reaction HF* + O* → OH* + F* on Al/Cu-terminated θ-CuAl2(101) by optB88-vdW//rev-vdW-DF2 (remark: the same calculation in rev-vdW-DF2 missed its lab check) => ETS − EIS, with the reactants adsorbed separately as the initial state 0.04 eV
the reaction cyclo[CCH(O)CHCHCH]* + O* → cyclo[C(O)CCHCHCH]* + OH* on Cu(111) by RPBE//rev-vdW-DF2 => ETS − EIS, with the reactants adsorbed separately as the initial state 0.58 eV
reaction ZrCp2Cl2* + AlCl2* → ZrCp2Cl* + AlCl3* on Al-terminated D023-ZrAl3(110) by r²SCAN+rVV10//rev-vdW-DF2 (remark: the same calculation in rev-vdW-DF2 missed its lab check; a lower minimum lies just before the saddle; the top lies below the separated reactants or products) => ETS − EIS, with the reactants adsorbed separately as the initial state -0.23 eV
conversion of surface-bound cyclo[C(CH2)CCCHCH(O)] to cyclo[C(CH)CCCHCH(O)] by O adatoms, with OH* as co-product, on Ir(100) by rev-vdW-DF2 (remark: this method missed its lab check) => ETS − EIS, with the reactants adsorbed separately as the initial state 1.20 eV
*NH3 + *F → *NH2 + *HF on the mixed Al/Ru-terminated RuAl(110) surface by r²SCAN+rVV10//rev-vdW-DF2 (remark: the same calculation in rev-vdW-DF2 missed its lab check; the slab's lower magnetic state isn't used) => ETS − EIS, with the reactants adsorbed separately as the initial state 1.27 eV
reaction Ru(PhEt)(chd)* + O* → Ru(cyclo[C(CH2CH2)CHCHCHCHCH])(chd)* + OH* on Ru(10-15) precovered with 5.9 O per nm², 1.69 nm² cell, PhEt: ethylbenzene, chd: 1,3-cyclohexadiene by RPBE//rev-vdW-DF2 (remark: a bond is so stretched that an adsorbate may be little more than its pieces; the layer rearranges into a higher form than its reference, and a lower one may exist; the barrier may be far too high, as the path may not begin at the reactant's lowest pose; the search may have missed a lower arrangement of the layer) => ETS − EIS, with the reactants adsorbed separately as the initial state 2.86 eV
reaction Rh(C2H4)2(acac)* + O* → Rh(C2H4)2* + CH3C(O)2CHC(CH3)O* on Rh(100), acac: acetylacetonate by rev-vdW-DF2 (remark: this method missed its lab check; only an estimate, as no saddle converged) => ETS − EIS, with the reactants adsorbed separately as the initial state 1.81 eV
conversion of surface-bound cyclo[CCH2CH2CHCCHCH2CH] to cyclo[CCHCH2CHCCHCH2CH] by O adatoms, with OH* as co-product, on Pt(111) by RPBE//rev-vdW-DF2 => ETS − EIS, with the reactants adsorbed separately as the initial state 1.44 eV